Crystal; Symmetry; System; Theory; Remark; Result
diamond (C); -; aluminum–tin defect pair (Al_C–Sn_C), most stable geometry for each charge state; hybrid DFT (HSE06); the pair may not be bound; "ε(0/-1) − E_VBM at ΔV/V = -1.5% (hydrostatic) 3.613 eV; ε(0/-1) − E_VBM at ΔV/V = +1.5% (hydrostatic) 3.533 eV; charge transition level ε(0/-1) relative to the VBM at -2% biaxial strain in the (001) plane, most favorable defect orientation 3.432 eV; charge transition level ε(0/-1) relative to the VBM at +2% biaxial strain in the (001) plane, most favorable defect orientation 3.176 eV; CTL (0/-1) from the valence band edge at -1% strain, [110] uniaxial loading, most favourable orientation 3.539 eV; CTL (0/-1) from the valence band edge at +1% strain, [110] uniaxial loading, most favourable orientation 3.420 eV"
CuAu-I ordered InGaAs₂; P4̄m2, No. 115; gallium-site palladium (Pd_Ga), ordered alloy, lowest-energy configuration for each charge state; hybrid DFT (HSE06); "the spin is unsure; not checked against measurements"; "ε(0/-1) − E_VBM at ΔV/V = -1.5% (hydrostatic) 0.346 eV; ε(0/-1) − E_VBM at ΔV/V = +1.5% (hydrostatic) 0.347 eV; defect level E(0/-1) − Ev, (001) biaxial strain of -2% 0.351 eV; defect level E(0/-1) − Ev, (001) biaxial strain of +2% 0.310 eV; CTL (0/-1) from the valence band edge at -1% strain, uniaxial loading along [100] of the tetragonal unit cell, most favourable orientation 0.345 eV; CTL (0/-1) from the valence band edge at +1% strain, uniaxial loading along [100] of the tetragonal unit cell, most favourable orientation 0.344 eV"
4H-SiC; -; silicon-site vanadium complexed with a native carbon interstitial, most stable geometry for each charge state; hybrid DFT (HSE06); not checked against measurements; "ε(0/-1) − E_VBM at ΔV/V = -1.5% (hydrostatic) 2.018 eV; ε(0/-1) − E_VBM at ΔV/V = +1.5% (hydrostatic) 2.014 eV; defect level E(0/-1) − Ev, (001) biaxial strain of +2% 2.493 eV; CTL (0/-1) from the valence band edge at -1% strain, [100] uniaxial loading, most favourable orientation 1.940 eV; CTL (0/-1) from the valence band edge at +1% strain, [100] uniaxial loading, most favourable orientation 2.153 eV"
wurtzite GaN; P6₃mc, No. 186; indium–hydrogen defect pair (In_Ga–Hᵢ), most stable geometry for each charge state; hybrid DFT (HSE06); not checked against measurements; "ε(+1/-1) − E_VBM at ΔV/V = -1.5% (hydrostatic) 2.840 eV; ε(+1/-1) − E_VBM at ΔV/V = +1.5% (hydrostatic) 2.826 eV; defect level E(+1/-1) − Ev, (001) biaxial strain of -2% 2.768 eV; defect level E(+1/-1) − Ev, (001) biaxial strain of +2% 2.752 eV; CTL (+1/-1) from the valence band edge at -1% strain, [100] uniaxial loading, most favourable orientation 2.791 eV; CTL (+1/-1) from the valence band edge at +1% strain, [100] uniaxial loading, most favourable orientation 2.821 eV"
theta-Al₂O₃; -; magnesium–silicon defect pair (Mg_Al–Si_Al), most stable geometry for each charge state; hybrid DFT (HSE06); "the supercell may bias an open shell's anisotropy; not checked against measurements"; "ε(+1/0) − E_VBM at ΔV/V = -1.5% (hydrostatic) 0.149 eV; ε(+1/0) − E_VBM at ΔV/V = +1.5% (hydrostatic) 0.192 eV; defect level E(+1/0) − Ev, (001) biaxial strain of -2% 0.147 eV; defect level E(+1/0) − Ev, (001) biaxial strain of +2% 0.197 eV; Fermi level above EV at which the stable charge state changes between +1 and 0, at -1% strain under uniaxial stress along [100] 0.167 eV; Fermi level above EV at which the stable charge state changes between +1 and 0, at +1% strain under uniaxial stress along [100] 0.173 eV"
monoclinic HfO2; P21/c; N on O's site next to Sr on Hf's site, in its lowest form at each charge; hybrid DFT (HSE06); "the supercell may bias an open shell's anisotropy; not checked against measurements"; "ε(+3/+2) − E_VBM at ΔV/V = -1.5% (hydrostatic) 1.023 eV; ε(+3/+2) − E_VBM at ΔV/V = +1.5% (hydrostatic) 1.079 eV; defect level E(+3/+2) − Ev, (001) biaxial strain of -2% 1.034 eV; defect level E(+3/+2) − Ev, (001) biaxial strain of +2% 1.148 eV; Fermi level above EV at which the stable charge state changes between +3 and +2, at -1% strain under uniaxial stress along [100] 1.043 eV; Fermi level above EV at which the stable charge state changes between +3 and +2, at +1% strain under uniaxial stress along [100] 1.067 eV"
beta-Si3N4; P63/m; B on Si's site next to Ti on Si's site, in its lowest form at each charge; hybrid DFT (HSE06); "the pair may not be bound; the supercell may bias an open shell's anisotropy; not checked against measurements"; "ε(-1/-2) − E_VBM at ΔV/V = -1.5% (hydrostatic) 4.157 eV; ε(-1/-2) − E_VBM at ΔV/V = +1.5% (hydrostatic) 4.003 eV; defect level E(-1/-2) − Ev, (001) biaxial strain of -2% 4.180 eV; defect level E(-1/-2) − Ev, (001) biaxial strain of +2% 3.951 eV; CTL (-1/-2) from the valence band edge at -1% strain, [100] uniaxial loading, most favourable orientation 4.078 eV; CTL (-1/-2) from the valence band edge at +1% strain, [100] uniaxial loading, most favourable orientation 4.049 eV"
cubic BAs; F-43m; Cr on B's site, in its lowest form at each charge; hybrid DFT (HSE06); not checked against measurements; "ε(0/-1) − E_VBM at ΔV/V = -1.5% (hydrostatic) 1.142 eV; ε(0/-1) − E_VBM at ΔV/V = +1.5% (hydrostatic) 1.115 eV; charge transition level ε(0/-1) relative to the VBM at -2% biaxial strain in the (001) plane, most favorable defect orientation 1.124 eV; charge transition level ε(0/-1) relative to the VBM at +2% biaxial strain in the (001) plane, most favorable defect orientation 0.883 eV; CTL (0/-1) from the valence band edge at -1% strain, [110] uniaxial loading, most favourable orientation 1.062 eV; CTL (0/-1) from the valence band edge at +1% strain, [110] uniaxial loading, most favourable orientation 1.129 eV"